Calculated properties

Si(100)-(2×1), with one H on each dimer atom, band of the Si-H stretch of SiH bonded to three Si (2 modes per cell) at the reacting site after the step Si-H* + Hf(NEtMe)4 → Si-Hf(NEtMe)3* + HNEtMe, 1.2 nm² cell
functional: r²SCAN+rVV10
remark: the product may have lower forms
intensity-weighted mean harmonic frequency: 2133 cm-1
fundamental frequency in the Morse oscillator model: 2052 cm-1
harmonic frequency with H replaced by D: 1534 cm-1

a-SiO₂ surface at a coverage of 4.1 OH/nm², band of the wag of CH2 bonded to C and N (mixed with the umbrella of CH3 bonded to C; 3 modes per cell) at the reacting site after the step O-H* + Hf(NEtMe)4 → O-Hf(NEtMe)3* + HNEtMe, in-plane cell area of 1.5 nm²
functional: rev-vdW-DF2
remark: such values missed their lab check in r2SCAN+rVV10; one small patch, and a learned potential made the glass; the product may have lower forms
intensity-weighted mean harmonic frequency: 1329 cm-1

clean Si0.5Ge0.5(001)-2×1, band of the bend of SiH bonded to two Ge and Si (2 modes per cell) at the reacting site after the step SiH4(g) → SiH3* + H* (at the two atoms of one dimer (bare Si and bare Si)), in-plane cell area of 2.5 nm²
functional: r²SCAN+rVV10
remark: the product may have lower forms
intensity-weighted mean harmonic frequency: 612 cm-1
harmonic frequency with H replaced by D: 460 cm-1

hydroxylated monoclinic HfO₂(1̄11) slab carrying 2.3 bridging and 2.3 terminal OH groups per square nanometer, band of the O-H stretch of weakly hydrogen-bonded OH bonded to Hf (one mode per cell) at the reacting site before the step (O)2HfCl2* + H2O → (O)2HfCl(OH)* + HCl (earlier: HfCl4 binds at O-H and loses Cl as HCl, then the grafted group loses Cl as HCl to another O-H), in-plane cell area of 1.3 nm²
functional: r²SCAN+rVV10
remark: such values missed their lab check in r2SCAN+rVV10
harmonic vibrational frequency: 3740 cm-1
harmonic frequency with H replaced by D: 2723 cm-1

β-Si₃N₄(0001) functionalized with NH₂ at 6.0/nm² and NH at 6.0/nm², band of the symmetric C-H stretch of CH3 bonded to Si (2 modes per cell) at the reacting site after the step N-H* + SiMe3Cl → N-SiMe2Cl* + CH4, in-plane cell area of 1.5 nm²
functional: r²SCAN+rVV10
remark: such values missed their lab check in r2SCAN+rVV10; the product may have lower forms
intensity-weighted mean harmonic frequency: 3015 cm-1
fundamental frequency in the Morse oscillator model: 2888 cm-1
harmonic frequency with H replaced by D: 2166 cm-1

alpha-Al2O3 (R-3c), interstitial H next to interstitial O, charge -1, C1 symmetry, local vibrational mode: the 3rd highest of 5, shared by the defect's O and H
functional: RPBE at r²SCAN's lattice
harmonic frequency calculated in the 80-atom host supercell with one k-point: 1035 cm-1

diamond-cubic Ge, O in an interstitial position, at the measured lattice, charge 0, C1 but nearly C2 symmetry, local vibrational mode: the highest of 2, an asymmetric Ge-O-Ge stretch
functional: r2SCAN
harmonic frequency: 852 cm-1
harmonic frequency calculated in the 64-atom host supercell with one k-point: 847 cm-1
¹⁸O-labelled mode wavenumber in the harmonic approximation (label replacing the ¹⁶O of the defect): 807 cm-1

monoclinic ZnGaInO₄ (P2/m), substitutional Li impurity at the Zn site next to a substitutional Si impurity at the Ga site, Ga and Zn ordered in rows, charge 0, C1 symmetry, local vibrational mode: the highest of 4
functional: PBEsol at r²SCAN's lattice
remark: its lab check passed, but had no case like this
harmonic frequency: 870 cm-1

monoclinic ZrO2 (P21/c), C on O's site next to Nb on Zr's site, charge -1, at a 4-fold site of O, C1 symmetry, local vibrational mode: the only one, mainly a stretch of Nb-C
functional: PBEsol at r²SCAN's lattice
remark: its lab check passed, but had no case like this
harmonic frequency: 856 cm-1

clean Ru(0001), band of the antisymmetric Mo-O stretch of O bonded to Mo and Ru (one mode per cell) at the reacting site after the step MoO2Cl2 → MoO2Cl* + Cl*, in-plane cell area of 1.0 nm²
functional: r²SCAN+rVV10
remark: such values missed their lab check in r2SCAN+rVV10; the product may have lower forms
harmonic vibrational frequency: 758 cm-1

wurtzite BeO (P63mc), interstitial H, charge -1, C3v symmetry, local vibrational mode: the highest of 2, 2-fold degenerate
functional: r2SCAN
harmonic frequency: 2070 cm-1
harmonic frequency from the reduced set of displacements used to compare functionals: 2072 cm-1
ω_harm (defect H → D): 1489 cm-1

rutile SnO₂, O self-interstitial, charge 0, C2 symmetry, local vibrational mode: the only one, mainly a stretch of O-O
functional: r2SCAN
remark: its lab check passed, but had no case like this
harmonic frequency: 920 cm-1
¹⁸O-labelled mode wavenumber in the harmonic approximation (label replacing the ¹⁶O of the defect): 894 cm-1
harmonic wavenumber ν̃ with oxygen-18 substituted for one oxygen-16 atom at a distance of 1.49 Å from the defect's oxygen: 894 cm-1

rutile GeO₂ (P4₂/mnm), substitutional Ga impurity at the Ge site next to H in an interstitial position, charge 0, C1 symmetry, local vibrational mode: the 2nd highest of 3, a bend or wag of H across its bond to O
functional: HSE06 at r²SCAN's lattice
harmonic frequency: 1269 cm-1

otherwise H-passivated (112̄0) surface of 4H-SiC, band of the antisymmetric deformation of SiH3 bonded to C (the higher in wavenumber of 2 such; one mode per cell) at the reacting site after the step SiH4(g) → SiH3* + H* (at two bonded surface atoms (bare Si and bare C)), in-plane cell area of 1.1 nm²
functional: rev-vdW-DF2
remark: the product may have lower forms
harmonic vibrational frequency: 960 cm-1

GaN(0001) with 0.75 ML NH₂ and 0.25 ML NH₃ on the top-layer Ga atoms, band of the N-H stretch of hydrogen-bonded NH2 bonded to Ga (3 modes per cell), in-plane cell area of 1.0 nm²
functional: rev-vdW-DF2
remark: the slab has an unscreened polarization field
intensity-weighted mean harmonic frequency: 3207 cm-1